DFT results

Crystal & Symmetry & Case & measured & Theory & Remark & Result \\
\hline
NiAs-type ScTe & P63/mmc & - & - & r2SCAN meta-GGA & - & phonon-limited basal-plane resistivity at 300 K 63.62 μΩ·cm; 300 K lattice-scattering resistivity along c 27.75 μΩ·cm; electron-phonon coupling strength λ 0.341; electronic mean free path at T = 300 K 4.776 nm \\
B2 YZn & - & (001) in-plane biaxial strain of +1% & - & SevenNet-0 (machine-learned potential) & - & strain energy 1.210 meV atom⁻¹; mean in-plane stress (negative in compression) 0.840 GPa \\
TiCl$_2$ & Fm$\bar{3}$m, No. 225 & - & TiCl2 (C6, P-3m1): density 3.13 g/cm³ & GGA-PBEsol & - & calculated density 3.445 g cm⁻³; mean nearest-neighbour distance 2.649 Å; a 6.118 Å; Cl-site bond length averaged over the 4 nearest neighbours 2.649 Å \\
antifluorite Na$_2$S & Fm$\bar{3}$m, No. 225 & at a pressure of 2 GPa & - & GW (G0W0@PBE) & - & calculated VBM–CBM gap 4.47 eV \\
TiTaCN & P4/mmm & - & - & GGA-PBE & - & cell volume per atom 10.4 Å³/atom \\
rock-salt HfN & - & - & Poisson's ratio 0.25 (cubic), Debye temperature 421 K (B1, calorimetric, computed per mole of metal atoms, not per mole of all atoms, low-temperature specific heat) & GGA-PBEsol & - & maximum phonon frequency at Γ (simulation cell) 519.2 cm⁻¹; isotropic Poisson ratio (VRH) 0.253; speed of sound (longitudinal, polycrystalline) 6.098 km/s; shear sound speed (polycrystalline) 3.506 km/s; θ$_D$ from elastic constants 516.4 K \\
BeMoO$_4$ & F$\bar{4}$3m, No. 216 & - & - & GGA-PBEsol & - & K$_0$ 85 GPa \\
pyrite-type CuSe$_2$ & - & - & - & PET-OMAD-S (machine-learned potential) & without LO-TO splitting & ω$_{max}$(Γ) 243 cm⁻¹ \\
zinc-blende AlP & F$\bar{4}$3m, No. 216 & at a pressure of 1.5 GPa & AlP (F-43m) at ambient pressure: bulk modulus 95 GPa & GGA-PBEsol & - & K$_0$ 93 GPa \\
zircon-type YPO$_4$ & - & - & - & PET-OMAD-S (machine-learned potential) & - & G$_{VRH}$ 65.33 GPa; Hill Young's modulus E$_H$ 170.1 GPa; single-crystal elastic constant C11 262.4 GPa; single-crystal elastic constant C12 32.81 GPa; single-crystal elastic constant C13 94.15 GPa; single-crystal elastic constant C33 356.9 GPa \\
NaCl-type YS & - & - & - & r2SCAN meta-GGA & without LO-TO splitting & ω$_{max}$(Γ) 292 cm⁻¹ \\
CoCuAl$_2$ & Fm$\bar{3}$m, No. 225 & - & - & EAM (force field) & - & G$_{VRH}$ 21.36 GPa; Hill Young's modulus E$_H$ 58.88 GPa; single-crystal elastic constant C11 82.93 GPa; single-crystal elastic constant C12 79.39 GPa; single-crystal elastic constant C44 62.93 GPa; isotropic Poisson ratio (VRH) 0.378 \\